With r²SCAN, we obtain for a (10-10)-oriented surface of NiCoAsO6 (space group #163) (top layer CoO2 (out of CoAsO4), then AsO2 (out of CoAsO4) and Ni2O4) an out-of-plane displacement of outer oxygen atoms (positive away from the slab centre) of -0.04 angstrom and an out-of-plane displacement of outer cobalt atoms (positive away from the slab centre) of -0.23 angstrom.
With PBE0, we obtain for a F-on-O substitution paired with H at an interstitial site in HfZrO4 (hafnium zirconate) (space group #7) (an ordered alloy) an E_bind (energy released on pairing) for F_{O}[+1] + H_{i}[+1] -> (F_{O}-H_{i})[+2] of -0.09 eV, an E_bind (energy released on pairing) for F_{O}[+1] + H_{i}[-1] -> (F_{O}-H_{i})[0] of 0.31 eV and an E_bind (energy released on pairing) for F_{O}[-1] + H_{i}[-1] -> (F_{O}-H_{i})[-2] of 0.78 eV.
With r²SCAN+U+rVV10, we obtain for Mn2BrCl3 (space group C2/m) a single-layer total magnetization of 10 μB per formula unit, a layer thickness between outermost atomic planes of 3.33 angstrom, an interlayer spacing in the crystal of 5.97 angstrom and a closest interlayer contact distance of 3.70 angstrom.
With r²SCAN, we obtain for a neutral missing Lu atom in Lu6Ge4O17 (space group #13) (site 4g at 0.45 0.25 0.03, Lu-rich) an E_f (unrelaxed) of 16.16 eV and a change in total magnetization of 1 μ_B.